DFT results

[RPA@r²SCAN] HfTaVC2 (C2): E_mix (ref. HfV2C2 and HfTa2C2, both Immm) = 23.74 meV per atom